Q: What does r2SCAN+U give for Ba2CuAlF9 [P2_1, #4]?
A: The ΔH_f is -3.61 eV/atom.